First-principles data

A free-standing 2D crystal of ZrSSe (P3m1) (N = 3 layers) was studied in PBE+D3(BJ), where its m_h* (harmonic average over directions) equals 0.214 m_0. Within rev-vdW-DF2, PbPTe3 (R-3) is found to have a m_h* (harmonic average over directions) of 0.243 m_0.